Computed values

transition-state theory on HSE06-D3(BJ)//r²SCAN+rVV10 run on Si0.5Ge0.5(100)-(2×1):H (1 H per dimer atom), reaction Ge-H* + SiCl4 → Ge-Cl* + SiHCl3, lateral cell area 1.22 nm², under 10 Pa of gas (remark: r2SCAN+rVV10 missed its lab check on sticking probabilities; one random arrangement of the alloy) finished: Arrhenius activation energy for reaction from the adsorbed state (250 °C) = 1.48 eV, log k (base 10, k in s⁻¹) for the surface reaction from the adsorbed state at 250 °C = -2.1, log10(k_rev/s⁻¹) at 250 °C = -1.8, log10 γ (γ = reaction probability per collision) at 250 °C = -14.1
transition-state theory on optB88-vdW//r²SCAN+rVV10 run on amorphous HfO2 with 6.7 OH/nm², reaction O-H* + HfCp(OMe)3 → O-Hf(C5H5)(OMe)2* + MeOH (HfCp(OMe)3 = (cyclopentadienyl)trimethoxohafnium) at a full inhibitor layer of (dimethylamino)trimethylsilane (bound by SiMe3(NMe2) + H* → SiC3H9* + C2H7N; 2.5 per nm²), less one molecule per cell,, lateral cell area 1.19 nm², under 10 Pa of gas (remark: not checked against measurements; one patch of a glass that a learned potential made; with estimated vibrations) finished: Arrhenius activation energy for reaction from the adsorbed state (250 °C) = 0.85 eV, log k (base 10, k in s⁻¹) for the surface reaction from the adsorbed state at 250 °C = 4.9, log10 γ (γ = reaction probability per collision) at 250 °C = -4.0
transition-state theory on rev-vdW-DF2//r²SCAN+rVV10 run on pristine (100) surface of TiN, reaction MoO2Cl2 → MoO2Cl2* (between the inhibitors) at a full inhibitor layer of butanoic acid (bound by nPrCOOH → C4H7O2* + ½ H2; 5.6 per nm²), less one molecule per cell,, lateral cell area 1.78 nm², under 10 Pa of gas (remark: not checked against measurements; from a constrained structure, not a true saddle; the adsorbed precursor is ionized, so this holds only at about one per cell; the top may be a constrained point on the way into the layer; with estimated vibrations) finished: Arrhenius activation energy for reaction from the adsorbed state (400 °C) = 0.31 eV, log k (base 10, k in s⁻¹) for the surface reaction from the adsorbed state at 400 °C = 9.8, log10 of the forward turnover frequency in s⁻¹ at 400 °C, neglecting the reverse reaction = 1.1
transition-state theory on r²SCAN+rVV10 run on Mo (110), bare, reaction Ru(acac)2(CO)2 → C12H13O6Ru* + H* (by C-H scission; Ru(acac)2(CO)2 = bis(acetylacetonato)dicarbonylruthenium), lateral cell area 1.54 nm², under 10 Pa of gas (remark: this method missed its lab check on sticking probabilities; a lower path may exist; the adsorbed molecule has a nearly broken bond; with estimated vibrations) finished: Arrhenius activation energy for reaction from the adsorbed state (250 °C) = 0.46 eV, log10 of the pre-exponential factor for the reaction from the adsorbed state in s⁻¹ at 250 °C = 11.9, log k (base 10, k in s⁻¹) for the surface reaction from the adsorbed state at 250 °C = 7.5
transition-state theory on rev-vdW-DF2//r²SCAN+rVV10 run on distorted cubic TaN(100), bare, reaction [C2H3O2]* + Ta(NMe2)5 → NMe2* + [C2H3O2]Ta(NMe2)4* (Ta(NMe2)5 = pentakis(dimethylamido)tantalum) at a full inhibitor layer of acetic acid (bound by AcOH → C2H3O2* + ½ H2; 5.2 per nm²), lateral cell area 1.54 nm², under 10 Pa of gas (remark: not checked against measurements; a structure isn't fully relaxed; from a constrained structure, not a true saddle; its electronic state is in doubt; the ideal slab's distortion is peculiar to this cell; with estimated vibrations) finished: Arrhenius activation energy for reaction from the adsorbed state (250 °C) = 4.38 eV, log k (base 10, k in s⁻¹) for the surface reaction from the adsorbed state at 250 °C = -32.0
transition-state theory on optB88-vdW//r²SCAN+rVV10 run on Pt (111), bare, reaction [C4H10O3P]* + Ru(tmm)(CO)3 → [C4H10O3P]Ru(tmm)(CO)2* + CO (Ru(tmm)(CO)3 = tricarbonyl(trimethylenemethane)ruthenium) at a full inhibitor layer of butylphosphonic acid (bound by BuPO3H2 → PC4H10O3* + ½ H2; 4.8 per nm²), lateral cell area 1.67 nm², under 10 Pa of gas (remark: not checked against measurements; an unconfirmed saddle; with estimated vibrations) finished: Arrhenius activation energy for reaction from the adsorbed state (250 °C) = 1.51 eV, log k (base 10, k in s⁻¹) for the surface reaction from the adsorbed state at 250 °C = -2.8, log10(k_rev/s⁻¹) at 250 °C = 11.1, log10 γ (γ = reaction probability per collision) at 250 °C = -17.0
transition-state theory on r²SCAN+rVV10 run on a-Al2O3 with 7.2 F/nm², reaction RuCp2 → Ru(C5H5)* + C5H5* (RuCp2 = bis(cyclopentadienyl)ruthenium), lateral cell area 1.11 nm², under 10 Pa of gas (remark: this method missed its lab check on sticking probabilities; a lower path may exist; a structure isn't fully relaxed; one patch of a glass that a learned potential made; the slab has a lower form) finished: Arrhenius activation energy for reaction from the adsorbed state (250 °C) = 3.17 eV, log10 of the pre-exponential factor for the reaction from the adsorbed state in s⁻¹ at 250 °C = 12.3, log k (base 10, k in s⁻¹) for the surface reaction from the adsorbed state at 250 °C = -18.2, log10(k_rev/s⁻¹) at 250 °C = 8.6, log10 of the forward turnover frequency in s⁻¹ at 250 °C, neglecting the reverse reaction = -21.9
transition-state theory on optB88-vdW//r²SCAN+rVV10 run on bare Cu(111), reaction Ru(tmm)(CO)3 → Ru(tmm)(CO)2* + CO* (Ru(tmm)(CO)3 = tricarbonyl(trimethylenemethane)ruthenium) at a full inhibitor layer of diethyl sulfide (bound by Et2S → C4H9S* + ½ H2; 2.7 per nm²), 1.48 nm² cell, gas at 10 Pa (remark: not checked against measurements; the inhibitors move aside, over an unknown barrier; the top may be a constrained point on the way into the layer; with estimated vibrations) finished: Arrhenius activation energy for reaction from the adsorbed state (250 °C) = 1.58 eV, log k (base 10, k in s⁻¹) for the surface reaction from the adsorbed state at 250 °C = -2.7, log10(k_rev/s⁻¹) at 250 °C = 8.4, log10 of the forward turnover frequency in s⁻¹ at 250 °C, neglecting the reverse reaction = -12.3
transition-state theory on optB88-vdW//r²SCAN+rVV10 run on bare C54-TiSi2(001), reaction Si(nPr)(OMe)3 → C6H15O3Si* + H* (by C-H scission; Si(nPr)(OMe)3 = trimethoxy(propyl)silane), 1.57 nm² cell, gas at 10 Pa (remark: r2SCAN+rVV10 missed its lab check on sticking probabilities; a lower, reacted state exists; includes a rearrangement of the surface; the slab has a lower form) finished: Arrhenius activation energy for reaction from the adsorbed state (250 °C) = 1.04 eV, log k (base 10, k in s⁻¹) for the surface reaction from the adsorbed state at 250 °C = 3.2
transition-state theory on HSE06-D3(BJ)//r²SCAN+rVV10 run on OH-terminated wz-CoO(0001), 5.7 bridge-bonded OH per nm², a model for cobalt's native oxide, reaction [C4H9O3P]H* + HfCl4 → [C4H9O3P]HfCl3* + HCl at a full inhibitor layer of butylphosphonic acid (bound by BuPO3H2 → PC4H10O3* + H*; 2.8 per nm²), lateral cell area 1.40 nm², under 10 Pa of gas (remark: not checked against measurements; from a constrained structure, not a true saddle; the rate leaves out the wait in a deeper state, so may be far too fast; the top is only an upper limit; the top may be a constrained point on the way into the layer; with estimated vibrations) finished: Arrhenius activation energy for reaction from the adsorbed state (250 °C) = 0.82 eV, log10 γ (γ = reaction probability per collision) at 250 °C = 0.0
transition-state theory on HSE06-D3(BJ)//r²SCAN+rVV10 run on amorphous SiO2 with 4.1 OH/nm², reaction O-H* + HfCl4 → O-HfCl3* + HCl at a full inhibitor layer of (dimethylamino)dimethyl(octyl)silane (bound by SiMe2(nOct)(NMe2) + H* → SiC10H23* + C2H7N; 2.8 per nm²), less one molecule per cell,, lateral cell area 1.45 nm², under 10 Pa of gas (remark: not checked against measurements; an unconfirmed saddle; one patch of a glass that a learned potential made; the reference layer relaxed to a lower form; the slab has a lower form; with estimated vibrations) finished: Arrhenius activation energy for reaction from the adsorbed state (250 °C) = 0.92 eV, log k (base 10, k in s⁻¹) for the surface reaction from the adsorbed state at 250 °C = 4.3, log10(k_rev/s⁻¹) at 250 °C = 12.3, log10 γ (γ = reaction probability per collision) at 250 °C = -2.9
transition-state theory on rev-vdW-DF2//r²SCAN+rVV10 run on AlN(0001), with NH2 on three in four of the top Al atoms and NH3 on the rest, carrying the product of Mo(PhEt)2 → Mo(PhEt)* + PhEt, reaction Mo(PhEt)* + H2 → Mo(H2)* + PhEt (with the co-reactant's H-H bond parted), 1.00 nm² cell, gas at 10 Pa (remark: not checked against measurements; a lower path may exist; from a constrained structure, not a true saddle; its electronic state is in doubt; the polar slab has an unscreened field; the precursor's own reaction is doubtful; with estimated vibrations) finished: Arrhenius activation energy for reaction from the adsorbed state (250 °C) = 1.38 eV, log k (base 10, k in s⁻¹) for the surface reaction from the adsorbed state at 250 °C = -1.7, log10 γ (γ = reaction probability per collision) at 250 °C = -16.5
transition-state theory on rev-vdW-DF2//r²SCAN+rVV10 run on Ru (0001), bare, reaction Rh(acac)3 → C15H20O6Rh* + H* (by C-H scission; Rh(acac)3 = tris(acetylacetonato)rhodium) at a full inhibitor layer of aniline (bound by aniline → C6H6N* + ½ H2; 1.9 per nm²), lateral cell area 1.57 nm², under 10 Pa of gas (remark: not checked against measurements; with estimated vibrations) finished: Arrhenius activation energy for reaction from the adsorbed state (250 °C) = 0.47 eV, log k (base 10, k in s⁻¹) for the surface reaction from the adsorbed state at 250 °C = 4.6, log10(k_rev/s⁻¹) at 250 °C = 5.6, log10 γ (γ = reaction probability per collision) at 250 °C = -7.3
transition-state theory on rev-vdW-DF2//r²SCAN+rVV10 run on native-oxide model for ruthenium consisting of a disordered RuO2 layer on Ru(0001) with 3.8 OH per square nanometre, reaction O-H* + Hf(NMe2)4 → O-Hf(NMe2)3* + HNMe2 (Hf(NMe2)4 = tetrakis(dimethylamido)hafnium) at a full inhibitor layer of acetylacetone (enol) (bound by Hacac + OH* → C5H7O2* + H2O; 2.5 per nm²), lateral cell area 1.57 nm², under 10 Pa of gas (remark: not checked against measurements; an upper limit; its electronic state is in doubt; one patch of a glass that a learned potential made; with estimated vibrations) finished: Arrhenius activation energy for reaction from the adsorbed state (250 °C) = 0.39 eV, log k (base 10, k in s⁻¹) for the surface reaction from the adsorbed state at 250 °C = 9.3, log10 γ (γ = reaction probability per collision) at 250 °C = -3.6
transition-state theory on rev-vdW-DF2//r²SCAN+rVV10 run on a-Si3N4 slab terminated by NH2 (4.3 nm⁻²) and NH (4.3 nm⁻²), reaction N-H* + HfCl4 → N-HfCl3* + HCl at a full inhibitor layer of phenol (bound by phenol → C6H5O* + H*; 1.7 per nm²), less one molecule per cell,, lateral cell area 1.16 nm², under 10 Pa of gas (remark: not checked against measurements; its edge-sharing tetrahedra may be unusually reactive; one patch of a glass that a learned potential made; the slab has a lower form; with estimated vibrations) finished: Arrhenius activation energy for reaction from the adsorbed state (250 °C) = 0.34 eV, log k (base 10, k in s⁻¹) for the surface reaction from the adsorbed state at 250 °C = 9.8, log10 γ (γ = reaction probability per collision) at 250 °C = 0.0
transition-state theory on rev-vdW-DF2//r²SCAN+rVV10 run on bare W(110), reaction [C3H4F3S]* + MoCl5 → Cl* + [C3H4F3S]MoCl4* at a full inhibitor layer of CF3C2H4SH (bound by CF3C2H4SH → C3H4SF3* + ½ H2; 6.1 per nm²), less one molecule per cell,, 1.48 nm² cell, gas at 10 Pa (remark: not checked against measurements; from a constrained structure, not a true saddle; the reference layer relaxed to a lower form; the top may be a constrained point on the way into the layer; with estimated vibrations) finished: Arrhenius activation energy for reaction from the adsorbed state (400 °C) = 1.42 eV, log k (base 10, k in s⁻¹) for the surface reaction from the adsorbed state at 400 °C = 1.1, log10(k_rev/s⁻¹) at 400 °C = -16.2, log10 γ (γ = reaction probability per collision) at 400 °C = -13.6